First-principles data

Task: estimate the DFT (PBE) result for PbAl2ZrO6 [I-42m].
Answer: formation enthalpy -2.56 eV per atom

Task: estimate the DFT (PBE) result for Fe2HgZn4 [P2/m].
Answer: formation enthalpy 0.14 eV per atom